Simulation summary

DFT (PBEsol) predicts that a sheet of GeBiSbTe4 (+3% biaxial strain in its plane) (remark: doubtful) has an ionization energy of 4.85 eV.

DFT (PBE) gives ZrN (space group P63/mmc) (-2% uniaxial strain along [1-100]) an a-axis lattice constant of 3.151 Å, a unit-cell parameter c of 5.515 Å, a density of 7.280 g cm⁻³, an average nearest-neighbor distance ⟨d_NN⟩ of 2.270 Å, a minimum distance from Zr to its nearest neighbors of 2.270 Å and a maximum first-shell bond length around zirconium of 2.302 Å. Experimentally, unstrained ZrN (fcc, Fm-3m) has a density of 7.09 g/cm³.

PET-OMAD-S (machine-learned potential) predicts that PbSb₂Te₄ (space group I-4m2, #119) has a formation energy of -0.06 eV atom⁻¹.

MACE-MPA-0 (machine-learned potential) predicts that Ba₃C (space group P6₃/mcm, #193) has a formation energy of 0.36 eV atom⁻¹.